Q: What does r²SCAN-D4/SMD//B3LYP-D4 give for the aqueous cleavage of the Hf-O bond of Hf(OH)3-OAl(OH)2(H2O) (a cluster model of doped or mixed HfO2) by H3PO4 (3 further explicit waters, etchant at 1 mol/L, a path on which the metal first binds the new group) (remark: this method missed its lab check; includes the metal's uptake of water; the metal may hold too few waters; forms with a further bridge, which can be much lower, were left out)?
A: The Gibbs energy of the reactant complex relative to the separated reactants (25 °C) is -96.1 kJ/mol, the Gibbs energy of the first transition state relative to the separated reactants (Hf-O forms, 25 °C) is -71.0 kJ/mol, the Gibbs energy of the intermediate relative to the separated reactants (with the bond whole and a new group other than water on the metal, 25 °C) is -121.2 kJ/mol, the Gibbs energy of the second transition state relative to the separated reactants (Hf-O breaks, 25 °C) is -86.8 kJ/mol and the Gibbs energy of the product complex relative to the separated reactants (25 °C) is -124.2 kJ/mol.

Q: What does r²SCAN-D4/SMD//B3LYP-D4 give for Ge-H bond cleavage in GeH2(SiH3)-H, a SiGe cluster model, by aqueous HF with H3O⁺ (3 further explicit waters, etchant at 1 mol/L, its parts already together, direct path with no adduct) (remark: this method missed its lab check)?
A: The Gibbs energy of the reactant complex relative to the separated reactants (25 °C) is 32.0 kJ/mol, the Gibbs energy of the transition state relative to the separated reactants (Ge-F forms, Ge-H breaks and 3 H transfers, 25 °C) is 122.2 kJ/mol and the Gibbs energy of the product complex relative to the separated reactants (25 °C) is 21.1 kJ/mol.

Q: What does ωB97M-V/SMD//B3LYP-D4 give for the aqueous oxidation of the Si-Ge bond of SiH2(GeH3)-GeH3 (a cluster model of SiGe) by HO2⁻ (no further explicit waters, etchant at 1 mol/L, multistep oxidation) (remark: this method missed its lab check; with so few waters the separated reactants lie too high, so the etchant seems too reactive)?
A: The Gibbs energy of the reactant complex relative to the separated reactants (25 °C) is 23.2 kJ/mol, the Gibbs energy of the intermediate relative to the separated reactants (adduct, 25 °C) is -15.0 kJ/mol, the Gibbs energy of the second transition state relative to the separated reactants (Ge-O forms, Si-Ge breaks and O-O breaks, 25 °C) is 18.9 kJ/mol and the Gibbs energy of the product complex relative to the separated reactants (25 °C) is -427.3 kJ/mol.

Q: What does r²SCAN-D4/SMD//B3LYP-D4 give for aqueous-phase scission of the silicon–nitrogen bond in Si(CH3)2(NH2)-NHSiH3 (a molecular model for SiCN) by the H2F3⁻ ion (3 further explicit waters, etchant at 1 mol/L, associative path) (remark: this method missed its lab check)?
A: The Gibbs energy of the reactant complex relative to the separated reactants (25 °C) is -15.2 kJ/mol, the Gibbs energy of the first transition state relative to the separated reactants (Si-F forms and H transfer, 25 °C) is 10.7 kJ/mol, the Gibbs energy of the first intermediate relative to the separated reactants (adduct, 25 °C) is -25.5 kJ/mol, the Gibbs energy of the second transition state relative to the separated reactants (H transfer, 25 °C) is 1.4 kJ/mol, the Gibbs energy of the second intermediate relative to the separated reactants (adduct, 25 °C) is -16.6 kJ/mol and the Gibbs energy of the third transition state relative to the separated reactants (Si-F forms, 25 °C) is 17.9 kJ/mol.

Task: estimate the PBE0-D3(BJ)/SMD//B3LYP-D4 result for the aqueous cleavage of the Sc-O bond of ScCl2(H2O)-OSc(OH)2(H2O) (a cluster model of Sc2O3) by H2O2 (keeping its O-O bond) (3 further explicit waters, etchant at 1 mol/L, a path on which the metal first binds the new group) (remark: this method missed its lab check; includes the metal's uptake of water; the metal may hold too few waters; forms with a further bridge, which can be much lower, were left out).
Answer: Gibbs energy of the reactant complex relative to the separated reactants (25 °C) -64.9 kJ/mol, Gibbs energy of the first intermediate relative to the separated reactants (with the bond whole and a new group other than water on the metal, 25 °C) -79.1 kJ/mol, Gibbs energy of the second intermediate relative to the separated reactants (with the bond whole and a new group other than water on the metal, 25 °C) -87.8 kJ/mol, Gibbs energy of the third transition state relative to the separated reactants (Sc-O forms, Sc-O breaks and H transfer, 25 °C) -44.1 kJ/mol and Gibbs energy of the product complex relative to the separated reactants (25 °C) -72.9 kJ/mol

Task: estimate the PBE0-D3(BJ)/SMD//B3LYP-D4 result for the aqueous cleavage of the Si-O bond of Si(OH)3-OB(OH)3⁻ (a cluster model of borosilicate glass) by HF with H3PO4 (3 further explicit waters, etchant at 1 mol/L, its parts already together, associative path) (remark: this method missed its lab check).
Answer: Gibbs energy of the reactant complex relative to the separated reactants (25 °C) -36.9 kJ/mol, Gibbs energy of the first transition state relative to the separated reactants (Si-F forms, 25 °C) 25.1 kJ/mol, Gibbs energy of the first intermediate relative to the separated reactants (adduct, 25 °C) 8.7 kJ/mol, Gibbs energy of the second intermediate relative to the separated reactants (adduct, 25 °C) -9.0 kJ/mol, Gibbs energy of the third transition state relative to the separated reactants (Si-O breaks, 25 °C) -1.3 kJ/mol and Gibbs energy of the product complex relative to the separated reactants (25 °C) -33.0 kJ/mol

Q: What does ωB97M-V/SMD//B3LYP-D4 give for the aqueous cleavage of the Si-O bond of Si(OH)3-OAs(OH)2 (a cluster model of arsenic-doped oxide) by H3PO4 with H3O⁺ (3 further explicit waters, etchant at 1 mol/L, its parts already together, associative path) (remark: this method missed its lab check; a structure keeps a stray imaginary mode)?
A: The Gibbs energy of the reactant complex relative to the separated reactants (25 °C) is 13.1 kJ/mol.

Task: estimate the LC-ωPBE-D3(BJ)/SMD//B3LYP-D4 result for Si–O bond cleavage in Si(OH)F2-OSiH3 (SiO2 cluster model) by two HF molecules in aqueous solution (3 further explicit waters, etchant at 1 mol/L, its parts already together, associative path) (remark: this method missed its lab check).
Answer: Gibbs energy of the reactant complex relative to the separated reactants (25 °C) 26.1 kJ/mol